With r2SCAN+U shifted to the HSE06 gap, we obtain for sodium cobalt pyrophosphate (space group P42/mnm) an onset of direct absorption at 1 per μm of 5.27 eV, a computed onset above band gap of 0.13 eV, an onset of direct absorption at 10 per μm of 6.38 eV, a direct absorption at 589 nm of 0.00 per μm and an efficiency of an ideal solar cell 0.5 μm thick by direct absorption of 0.0 %.

With DFT (r2SCAN), we obtain for CaSiB (space group P-6m2) a resistivity times mean free path along worst axis of 19.6 ×10⁻¹⁶ Ω m².